formula & case & functional & remark & ideal coercive field from the steepest point of the switching energy profile, forward [MV/cm] & intrinsic switching field from the maximum slope of the energy path, backward [MV/cm] \\
\hline
wurtzite Al0.67Sc0.33N doped with 25% Ga on the cation sites & σ = 0, Al20Sc16Ga12N48 SQS (one configuration), homogeneous P reversal, wurtzite → h-BN-like → inverted wurtzite & GGA-PBEsol & the same calculation in r2SCAN+rVV10 missed its lab check; real films switch at far lower fields & 12.9 & 13.5 \\
polar orthorhombic HfO2 whose cation sites are 3.12% La and 3.12% Sc, with 1.56% of the O sites vacant to compensate & fully relaxed, one Hf30LaScO63 SQS, uniform shift-across (SA) switching path through Pbcm, O passing through the cation planes & GGA-PBEsol & the same calculation in r2SCAN+rVV10 missed its lab check; real films switch at far lower fields & 17.9 & 18.0 \\
Ge-substituted Pca2₁ Hf0.5Zr0.5O2, 6.25% of cation sites & biaxially strained (+1%) (111) film, single Hf15Zr15Ge2O64 SQS, coherent polarization reversal through the tetragonal structure & GGA-PBEsol & the same calculation in r2SCAN+rVV10 missed its lab check; the tetragonal structure is distorted; real films switch at far lower fields & 8.4 & 9.0 \\
polar orthorhombic (Pca21) HfO2 with Te on 6.25% of the cation sites & stress-free, one quasi-random Hf30Te2O64 cell, uniform polarization reversal with the polar and spacer layers swapping roles & r²SCAN+rVV10 & this method missed its lab check; real films switch at far lower fields & 15.7 & 15.7 \\
wurtzite Al0.67Sc0.33N doped with 16.7% Gd on the cation sites & σ = 0, Al24Sc16Gd8N48 SQS (one configuration), homogeneous P reversal, wurtzite → h-BN-like → inverted wurtzite & GGA-PBEsol & the same calculation in r2SCAN+rVV10 missed its lab check; real films switch at far lower fields & 9.7 & 10.3 \\
polar orthorhombic (Pca21) HfO2 with In on 3.12% of the cation sites and Nb on 3.12% of the cation sites & stress-free, one quasi-random Hf30InNbO64 cell, uniform polarization reversal through the tetragonal structure & r²SCAN & the same calculation in r2SCAN+rVV10 missed its lab check; real films switch at far lower fields & 17.3 & 16.8 \\
polar o-phase (Pca21) ZrO2 containing uncompensated O vacancies at a site concentration of 4.69% & stress-free Zr32O61 supercell, uniform polarization switching through the Pbcm phase, oxygen passing through the cation planes & DFT-LDA & the same calculation in r2SCAN+rVV10 missed its lab check; real films switch at far lower fields & 10.9 & 10.8 \\
calcium-doped Hf0.5Zr0.5O2 in the polar Pca2_1 phase, Ca on 3.12% of cation sites with compensating V_O on 1.56% of O sites & (001) layer under equibiaxial strain of +2%, one Zr16Hf15CaO63 special quasi-random cell, domain-wall-free switching with interchange of spacer and polar sublayers & DFT-LDA & the same calculation in r2SCAN+rVV10 missed its lab check; real films switch at far lower fields & 36.0 & 26.9 \\
wurtzite AlN doped with 33.3% Lu on the cation sites & film orientation (0001), biaxial strain 0%, one Al32Lu16N48 SQS, switching path: uniform, via layered hexagonal & DFT-LDA & the same calculation in r2SCAN+rVV10 missed its lab check; real films switch at far lower fields & 25.5 & 25.5 \\
polar orthorhombic (Pca21) HfO2 with Sn on 6.25% of the cation sites and uncompensated vacancies on 3.12% of the O sites & stress-free, one quasi-random Hf30Sn2O62 cell, uniform polarization reversal with the polar and spacer layers swapping roles & r²SCAN & the same calculation in r2SCAN+rVV10 missed its lab check; another path to the same state is lower; real films switch at far lower fields & 14.4 & 12.3 \\
wurtzite Al0.75Sc0.25N with Ga on 8.33% of the cation sites & (0001) film at -2% biaxial strain, one quasi-random Al32Sc12Ga4N48 cell, uniform polarization reversal through the layered hexagonal structure & r²SCAN & the same calculation in r2SCAN+rVV10 missed its lab check; real films switch at far lower fields & 36.9 & 36.3 \\
polar orthorhombic (Pca21) HfO2 with 75% Zr on the cation sites, the dopants filling adjacent cation planes in turn, normal to the a axis & stress-free Zr24Hf8O64 supercell, uniform polarization switching through the Pbcm phase, oxygen passing through the cation planes & r²SCAN+rVV10 & this method missed its lab check; real films switch at far lower fields & 14.6 & 14.6 \\
AlN (wurtzite), Zn content 8.33% and Si content 8.33% of cation sites & film orientation (0001), biaxial strain +1%, one Al40Zn4Si4N48 SQS, switching path: uniform, via layered hexagonal & DFT-LDA & the same calculation in r2SCAN+rVV10 missed its lab check; real films switch at far lower fields & 32.8 & 33.5 \\
polar orthorhombic (Pca21) Hf0.5Zr0.5O2 with N on 6.25% of the anion sites and compensating vacancies on 3.12% of the O sites & stress-free, one quasi-random Hf16Zr16O58N4 cell, uniform polarization reversal with the polar and spacer layers swapping roles & GGA-PBEsol & the same calculation in r2SCAN+rVV10 missed its lab check; real films switch at far lower fields & 6.1 & 3.2 \\
scandium-doped HfO2 in the polar Pca2_1 phase, Sc on 6.25% of cation sites with compensating V_O on 1.56% of O sites & stress-free boundary conditions, one quasirandom Hf30Sc2O63 simulation cell, whole-cell polarization switching that swaps polar and spacer layers & GGA-PBEsol & the same calculation in r2SCAN+rVV10 missed its lab check; another path to the same state is lower; real films switch at far lower fields & 17.0 & 15.5 \\
polar orthorhombic (Pca21) HfO2 with Y on 12.5% of the cation sites and Nb on 12.5% of the cation sites & stress-free, one quasi-random Hf24Y4Nb4O64 cell, uniform polarization reversal with the polar and spacer layers swapping roles & r²SCAN+rVV10 & this method missed its lab check; another path to the same state is lower; real films switch at far lower fields & 12.1 & 12.5 \\
Ce-substituted Pca2₁ HfO2, 6.25% of cation sites & (111) layer under equibiaxial strain of -2%, one Hf30Ce2O64 special quasi-random cell, domain-wall-free switching through Pbcm with oxygen displaced across the cation layers & r²SCAN+rVV10 & this method missed its lab check; real films switch at far lower fields & 18.2 & 17.1 \\
polar orthorhombic (Pca21) Hf0.5Zr0.5O2 with Si on 6.25% of the cation sites & (001) film at -3% biaxial strain, one quasi-random Hf15Zr15Si2O64 cell, uniform polarization reversal with oxygen crossing the cation planes, through Pbcm & r²SCAN & the same calculation in r2SCAN+rVV10 missed its lab check; real films switch at far lower fields & 25.2 & 21.6 \\
HfO2:(Ca,Mo) in the polar Pca2₁ phase, on 6.25% and 6.25% of cation sites respectively & stress-free, single Hf28Ca2Mo2O64 special quasirandom structure, collective polarization reversal through the nonpolar tetragonal intermediate & DFT-LDA & the same calculation in r2SCAN+rVV10 missed its lab check; real films switch at far lower fields & 10.8 & 14.0 \\
wurtzite Al0.75Sc0.25N with Y on 16.7% of the cation sites & (0001) film at -2% biaxial strain, one quasi-random Al28Sc12Y8N48 cell, uniform polarization reversal through the layered hexagonal structure & r²SCAN+rVV10 & this method missed its lab check; real films switch at far lower fields & 30.8 & 32.7 \\
polar orthorhombic (Pca21) ZrO2 with Gd on 6.25% of the cation sites and compensating vacancies on 1.56% of the O sites & stress-free, one quasi-random Zr30Gd2O63 cell, uniform polarization reversal with the polar and spacer layers swapping roles & GGA-PBEsol & the same calculation in r2SCAN+rVV10 missed its lab check; real films switch at far lower fields & 4.9 & 4.9 \\
polar Pca2₁ phase of HfO2 with 6.25 cat.% Sc and F on 3.12% of anion sites & stress-free boundary conditions, one quasirandom Hf30Sc2O62F2 simulation cell, whole-cell polarization switching that swaps polar and spacer layers & r²SCAN & the same calculation in r2SCAN+rVV10 missed its lab check; another path to the same state is lower; real films switch at far lower fields & 18.5 & 17.7 \\
polar orthorhombic (Pca21) Hf0.5Zr0.5O2 with Mg on 3.12% of the cation sites and compensating vacancies on 1.56% of the O sites & (001) film at +2% biaxial strain, one quasi-random Zr16Hf15MgO63 cell, uniform polarization reversal with the polar and spacer layers swapping roles & r²SCAN & the same calculation in r2SCAN+rVV10 missed its lab check; real films switch at far lower fields & 35.6 & 25.3 \\
polar Pca2₁ orthorhombic HfO2 & (011) film at +3% in-plane biaxial strain, single-domain switching, polar and nonpolar (spacer) layers trading places & GGA-PBEsol & the same calculation in r2SCAN+rVV10 missed its lab check; real films switch at far lower fields & 9.1 & 9.1 \\